We ran DFT-HSE06 on As on Ga's site next to Be on Ga's site in zinc-blende GaAs (space group F-43m) (charge 0, spin 1/2, about Cs symmetry, nucleus: As with 1 Be at 2.29 Å, 2 Ga at 2.47 Å and 1 As at 2.54 Å, 4.31 Å from the atom with the most spin) (remark: the isotropic part lacks core polarization; in a test radical the isotropic part was over 25% off the all-electron value) and found that its ⁷⁵As isotropic hyperfine coupling constant a_iso is 95.8 MHz and its axial component T of the As-75 hyperfine tensor (A∥ = a_iso + 2T) is 62.9 MHz.